With GGA-PBE, we obtain for alpha-quartz SiO₂ (space group P3₂21) a relative energy E_rel (reference: C2/c structure) of 6.30 meV atom⁻¹.